Calculated properties

| crystal | symmetry | functional | 11 component of the elastic stiffness tensor in Voigt notation [GPa] | 12 component of the elastic stiffness tensor in Voigt notation [GPa] | 13 component of the elastic stiffness tensor in Voigt notation [GPa] | 22 component of the elastic stiffness tensor in Voigt notation [GPa] | 23 component of the elastic stiffness tensor in Voigt notation [GPa] | 33 component of the elastic stiffness tensor in Voigt notation [GPa] |
|---|---|---|---|---|---|---|---|---|
| YRu2CP | Cmcm | DFT (r2SCAN) | 274 | 155 | 130 | 379 | 136 | 356 |